First-principles data

When Sr2RhGa [R3m] is calculated with DFT (r2SCAN), the imaginary part of the interband dielectric function averaged over 800–2500 nm is 21.8, the average 700–1350 nm optical absorption per particle volume for a small spherical nanoparticle in water is 11.7 μm² per μm³ and the average 400–700 nm optical absorption per particle volume for a small spherical nanoparticle in water is 30.3 μm² per μm³.